Calculated properties

compound; space group; case; theory; remark; result
NiCo2HfO6; R3; +2.4% biaxial strain in the (0001) plane; PBEsol; doubtful; "directionally averaged hole effective mass (harmonic mean) 4.739 m0; largest single-site spin moment (m_max) 1.457 μ_B; strain energy Es 10.13 meV atom⁻¹"
Cd2Mg2Cs4Sb3As; Fmm2; -; r²SCAN; -; directionally averaged hole effective mass (harmonic mean) 0.447 m0
yttrium manganese sulfide Y2MnS4; Fd-3m; +3% axial strain along [001] at fixed cross-section; PBEsol; -; "directionally averaged hole effective mass (harmonic mean) 0.445 m0; largest single-site spin moment (m_max) 4.262 μ_B; MAE per atom (> 0 for easy axis) -0.001 meV atom⁻¹; MCA energy density (+ easy axis, − easy plane) -0.004 MJ/m³; orbital magnetic moment μL of the most magnetic species 0.003 μ_B; strain energy Es 5.931 meV atom⁻¹"
Fr2AsOF5; I4mm; pressurized to 6 GPa; PBEsol; doubtful; directionally averaged hole effective mass (harmonic mean) 1.543 m0
magnesium yttrium oxide Mg3Y2O6; R3m; -; r²SCAN; doubtful; directionally averaged hole effective mass (harmonic mean) 4.132 m0
CdCu2SiS2Se2; C2; applied [100]–[010] shear of +1.5%; PBEsol; -; "directionally averaged hole effective mass (harmonic mean) 0.336 m0; strain energy Es 0.562 meV atom⁻¹; shearing stress 0.594 GPa"
spinel silicon nitride; -; -; r²SCAN; doubtful; directionally averaged hole effective mass (harmonic mean) 0.753 m0
C6HF2N3O6; C2; -; r2SCAN+rVV10; -; directionally averaged hole effective mass (harmonic mean) 3.413 m0
potassium lanthanum tin oxide KLaSn2O6; P4/mmm; -; TPSS; doubtful; directionally averaged hole effective mass (harmonic mean) 1.991 m0
C46H54Si2; P-1; -; vdW-DF-cx; doubtful; directionally averaged hole effective mass (harmonic mean) 2.421 m0
rubidium gold bromide Rb2AuBr7; I4/mmm; -; vdW-DF-C09; doubtful; directionally averaged hole effective mass (harmonic mean) 0.807 m0
C10H8Cl2F2N2Pt; P-1; pressurized to 0.5 GPa; HSE06+D3(BJ); doubtful; directionally averaged hole effective mass (harmonic mean) 8.310 m0